First-principles data

Crystal & Space group & System & Functional & Remark & Result \\
\hline
clean Al(111) & - & band of the Al-Cl stretch of Cl bonded to Al and Mo (mixed with the motion of the slab's own bonds; 3 modes per cell) at the reacting site after the step MoOCl4 → MoOCl3* + Cl*, 1.1 nm² per periodic cell & r2SCAN+rVV10 & such values missed their lab check in r2SCAN+rVV10; the product may have lower forms & harmonic wavenumber of the band's lowest mode 317 cm-1; harmonic wavenumber of the band's highest mode 330 cm-1 \\
clean W(110) & - & ordered monolayer of the phosphonic acid C6H7O3P (R-PO(OH)2 → RPO3H* + ½ H2, R = phenyl), 2-molecule cell, 4.04 molecules/nm² & rev-vdW-DF2 & this kind of calculation missed its lab check; such tilts were far too large & mean tilt of the tails from the surface normal 5 degrees \\
zinc blende SiGe & - & interstitial O (O_{i}), an ordered alloy, charge 0, Cs symmetry, local vibrational mode: the 2nd highest of 2 & r2SCAN & - & harmonic wavenumber 504 cm-1; harmonic wavenumber (64-site cell, one k-point) 498 cm-1; harmonic wavenumber (¹⁸O in place of ¹⁶O at the defect's O) 496 cm-1; harmonic wavenumber (³⁰Si in place of ²⁸Si at a Si 1.61 Å from the defect's O) 496 cm-1 \\
Y3Ag3Ga8 & Immm, no. 71 & r²SCAN geometry, a < b < c setting & PBEsol & - & product ρλ of resistivity and mean free path (constant mean free path, along a) 27.5 ×10⁻¹⁶ Ω m²; product ρλ of resistivity and mean free path (constant mean free path, along b) 46.6 ×10⁻¹⁶ Ω m²; product ρλ of resistivity and mean free path (constant mean free path, along c) 29.2 ×10⁻¹⁶ Ω m²; product ρλ of resistivity and mean free path (constant mean free path, from the conductivity's mean over directions) 32.6 ×10⁻¹⁶ Ω m² \\
amorphous InGaZnO4 of low density (5.53 g/cm³) & - & In atom (with a share of the trapped electrons; neighbours O at 2.06, 2.11 and 2.14 Å; nearest metal In at 2.87 Å; 2.76 Å from the defect) at an O vacancy (charge 0; the missing O was bonded to 3 In and 1 Ga; nearest metals In at 2.2 Å, Ga at 2.2 Å, In at 2.4 Å, In at 2.8 Å and In at 3.0 Å) & HSE06 on r2SCAN geometries & such values missed their lab check, which had only other elements; a learned potential made the glass & quadrupole coupling C_Q of ¹¹⁵In -248 MHz; field-gradient asymmetry η 0.54 \\
otherwise H-passivated Si(001)-(2×1) surface & - & band of the bend of CH bonded to C and Si (the 3rd highest in wavenumber of 3 such; one mode per cell) at the reacting site after the step C2H2(g) → C2H2* (at the two atoms of one dimer (bare Si and bare Si)), 2.4 nm² per periodic cell & PBEsol & the product may have lower forms & harmonic wavenumber 676 cm-1 \\
fluorinated anatase TiO2(101), with 5.2 terminal F and 5.2 bridging F per nm² & - & etch step *TiF2 + HCl(g) → *TiF2-Cl + H (on 1 F) (HCl splitting its H-Cl bond), A_cell = 1.16 nm² & r2SCAN+rVV10 & - & Ti-Cl distance at the transition state (a bond that the reaction forms) 2.62 Å; Cl-H distance at the transition state (a bond that the reaction breaks) 1.43 Å; lower bound on the transition state's imaginary frequency 420 cm-1 \\
NiSi(010) substrate with the MnP-type structure and a thin melt-quenched TiN coating & - & areal atomic density of layer 44 nm⁻², 2 samples averaged, 114 Å² periodic surface cell & r2SCAN & a learned potential made the layer & mean Ni-N bond length between added atoms and the substrate 2.06 Å; mean Ni-Ti bond length between added atoms and the substrate 2.77 Å; mean Si-N bond length between added atoms and the substrate 1.84 Å; mean Si-Ti bond length between added atoms and the substrate 2.75 Å \\
α-aluminum(III) oxide & R-3c, no. 167 & H–Mg complex (H_{i}–Mg_{Al}), charge +2, C1 symmetry, local vibrational mode: the highest of 3, mainly a stretch of O-H & PBEsol at r2SCAN's lattice & rough, as the stretch pulls hard on its neighbours & harmonic wavenumber 2848 cm-1 \\
α-cristobalite SiO2(101) with 4.9 single silanols per nm² & - & C atom (in C13H17HfO4; bonded to 3 C and Hf) of the adsorbed product of the step O-Hf(MeCp)2(OMe)* + O3 → O-Hf(MeCp)(OMe)(MeCpO3)* (earlier: Hf(MeCp)2Me(OMe) binds at O-H and loses Me as CH4), coverage 0.61 per nm² & HSE06 ΔSCF on r2SCAN+rVV10 geometries & its lab check passed, but had no case like this; the product may have lower forms & core-level C 1s binding energy (from the vacuum level of the adsorbate-free surface, calibrated to one measured line) 290.66 eV \\
Al(CH3)Cl* → Al(CH3)* + Cl* on Ru(0001) & - & - & r2SCAN+rVV10//rev-vdW-DF2 & the same calculation in rev-vdW-DF2 missed its lab check & activation barrier from the adsorbed reactant 0.00 eV \\
scandium trialuminide & Pm-3m, no. 221 & Zn at the Sc position (Zn_{Sc}) & optB86b-vdW on r2SCAN geometries & not checked against measurements & solution energy (against bulk Zn and bulk Sc) 2.73 eV \\
C & Fd-3m & interstitial C, charge -1, spin 1/2, about C2v symmetry, nucleus: C with 4 C at 1.41 to 1.58 Å, 1.41 Å from the atom with the most spin, mean of 2 alike & PBEsol on HSE06 geometries & - & isotropic ¹³C hyperfine coupling a -6.05 MHz; axial ¹³C hyperfine coupling b (A∥ = a + 2b) -1.35 MHz; net spin on the atom (in its Voronoi cell) 0.012 electrons \\
surface reaction CH2CHCH2* → CH2CCH2* + H* on the Ni-terminated δ-Ni2Si(100) surface (axes b < a < c) & - & - & RPBE//rev-vdW-DF2 & not checked against measurements & reaction energy (each species adsorbed separately) 0.84 eV \\
isolated S⁰–Tc⁰ atom pair & - & lowest state identified, spin-unrestricted SCF & scalar-relativistic r2SCAN & - & net number of unpaired spins (0.6 Å apart) 3; net number of unpaired spins (0.7 Å apart) 1; net number of unpaired spins (0.8 Å apart) 3; net number of unpaired spins (0.9 Å apart) 3; net number of unpaired spins (1 Å apart) 1; net number of unpaired spins (1.1 Å apart) 1 \\
alpha-AlF3 (01-12) slab with one surplus AlF3 formula unit on the surface & - & ligand transfer F* + Si(CH3)4 → CH3* + SiF(CH3)3, which hands CH3 to the added Al atom (originally bonded to 5 F), 1.92 nm² slab cell & RPBE//r2SCAN+rVV10 & r2SCAN+rVV10 missed its lab check on barriers; a higher saddle may lie on the way; the barrier may be largely the molecule's release from another site & activation barrier (from the adsorbed state) 1.30 eV; transition-state energy (relative to the separated reactants) 1.47 eV; reverse barrier (from the adsorbed products) 1.66 eV \\
W(NtBu)2(NMe2)2 adsorbed on bare bixbyite In2O3(111) & - & intact molecule, surface coverage 0.56 nm^-2 & r2SCAN+rVV10 & - & shortest bond from adsorbate N to surface In 2.31 Å; shortest bond from adsorbate W to surface O 2.21 Å; largest change in W-N bond length on adsorption 0.166 Å; largest change in C-N bond length on adsorption 0.024 Å; largest change in C-H bond length on adsorption -0.012 Å \\
gas-phase reaction GeH3(OiPr) → GeH2 + iPrOH & - & - & ωB97M(2)//PBE0-D3(BJ) & not checked against measurements & activation enthalpy at 298 K (one step) 234.7 kJ/mol \\
amorphous oxide of In and Ga in the atomic ratio 1:5 & - & O atom (bonded to 3 Ga; 3.82 Å from the defect) at interstitial H (charge -1; as H on metal; nearest metals Ga at 1.6 Å, Ga at 2.6 Å, Ga at 3.1 Å, Ga at 3.2 Å and Ga at 3.3 Å) & r2SCAN & not checked against measurements; a learned potential made the glass; usually not the lowest form at this charge; without the cell's charged background, about 0.2 eV higher per unit of positive charge; with the core hole its sign may differ & initial-state O 1s binding-energy shift (relative to its element's mean in the defect-free film) -0.36 eV; initial-state O 1s binding-energy shift (relative to the same atom without the defect) -0.62 eV \\
an O vacancy in amorphous In-Zn oxide (In:Zn = 1:5) & - & 150-atom sample no. 3, Fermi level at the conduction band minimum, against ½O2 & HISS & a learned potential made the glass; not checked against measurements; corrected for the glass's own relaxation & formation energy at the most stable site (charge +2) 2.81 eV \\
the reaction Ir(acac)(CO)2(g) → Ir(s) + C2H4(g) + 1/2 C2H2(g) + 4 CO(g) + H2(g) & - & acac: acetylacetonate & ωB97M-V with measured sublimation enthalpies & this method missed its lab check & reaction enthalpy at 298 K 4.06 eV \\
ruthenium monosilicide & Pm-3m, no. 221 & interstitial C (C_{i}), minimum-energy position, 2 Si and 4 Ru around C, diamond as the C reservoir & r2SCAN & not checked against measurements & solution energy (without zero-point energy) 3.53 eV \\
CH3CCCCH3* + O* -> CH3CCCCH2* + OH* on Mo (110) & - & - & harmonic transition-state theory on optB88-vdW//rev-vdW-DF2 & the same calculation in rev-vdW-DF2 missed its lab check on barriers & log10 of the forward rate constant in s⁻¹ (200 °C, per site at unit coverages) -2.6; log10 of the forward rate constant in s⁻¹ (300 °C, per site at unit coverages) 0.0; log10 of the forward rate constant in s⁻¹ (400 °C, per site at unit coverages) 1.9; log10 of the backward rate constant in s⁻¹ (300 °C, per site at unit coverages) 8.9 \\
slab of Ge(110) whose top-layer atoms are each capped with one H & - & etch step (*Ge)(*GeH)2GeH + HBr(g) → (*Ge)(*GeH)2GeBr + H2(g) (HBr replacing H), A_cell = 1.36 nm² & r2SCAN+rVV10 & this method missed its lab check on barriers; includes a rearrangement after desorption & overall barrier (largest rise from any state to a later one, desorption included) 1.13 eV \\
wurtzite AlN with Sc on 27.1% of the cation sites & - & (0001) film at -1% biaxial strain, one quasi-random Al35Sc13N48 cell, lowest unconstrained path found for polarization reversal in 48 formula units & HSE06 on r2SCAN+rVV10 geometries & not checked against measurements & switching barrier 77.9 meV per formula unit \\
isolated As⁰–Rh⁰ atom pair & - & lowest-energy state found, with respect to the isolated atoms & scalar-relativistic LDA & not checked against measurements & interaction energy (1.3 Å apart) 34.08 eV; interaction energy (1.4 Å apart) 18.55 eV; interaction energy (1.5 Å apart) 8.836 eV; interaction energy (1.6 Å apart) 2.804 eV; interaction energy (1.8 Å apart) -3.002 eV; interaction energy (2 Å apart) -4.628 eV \\
amorphous HfO2 with 6.7×10¹⁴ F atoms/cm² & - & reaction Hf(CH3)* + F* + Al(CH3)3(g) → Hf(CH3)2* + AlF(CH3)2(g) at a top Hf atom (originally bonded to 5 F and 1 O), 1.19 nm² slab cell & ωB97M-V//r2SCAN+rVV10 & not checked against measurements; a state may be metastable; one patch of a glass that a learned potential made; the surface is metastable, as it has a lower form & reaction energy of the ligand's uptake 0.57 eV \\
amorphous InGaZnO_x (In/Ga/Zn molar ratio 3/2/1) & - & In atom (neighbours O at 2.16, 2.21, 2.23, 2.24 and 2.37 Å; H at 1.87 Å; nearest metal Ga at 3.12 Å; 1.87 Å from the defect) at interstitial H (charge -1; as H on metal; nearest metals In at 1.9 Å, In at 2.0 Å, Ga at 2.8 Å, Ga at 3.0 Å and In at 3.5 Å) & LAK on r2SCAN geometries & such values missed their lab check, which had only other elements; a learned potential made the glass; the structure isn't a minimum in HSE06; usually not the lowest form at this charge & quadrupole coupling C_Q of ¹¹⁵In 203 MHz; field-gradient asymmetry η 0.88 \\
amorphous InGaZnO_x (In/Ga/Zn molar ratio 4/1/1) & - & O atom (bonded to 3 In and 1 Zn at 2.14 to 2.19 Å) (the higher in coupling of 2 such), defect-free, melt-quenched sample 2 & r2SCAN with semicore states & such values missed their lab check; a learned potential made the glass & quadrupole coupling C_Q of ¹⁷O 3.33 MHz \\
interstitial H in amorphous In-Ga-Zn oxide (In:Ga:Zn = 2:1:1) & - & charge -1, with H bonded to In at 1.84 Å, Zn at 1.86 Å, Zn at 1.87 Å, and 2.33 Å from the nearest O & r2SCAN & a learned potential made the glass; this method's wavenumbers just missed their lab check & highest harmonic wavenumber of H 1557 cm-1; Bader charge of H -0.46 e \\
the reaction Ti(N(CH3)2)* → Ti(CH3NCH2)* + H* on Si/Ti-terminated Ti5Si3(0001) & - & - & optB88-vdW//rev-vdW-DF2 & this method puts whole depositions too far uphill; the program warned about an electronic state & reaction energy (each species adsorbed separately) -1.55 eV \\
amorphous HfO2 on an amorphous SiO2 substrate & - & Hf atom (bonded to 7 O at 2.03 to 2.33 Å; 0.2 Å into the amorphous HfO2 from the interface) in a stack & HSE06 & one small model of the interface & intrinsic-atomic-orbital (IAO) charge of Hf (ground state) 1.64 e \\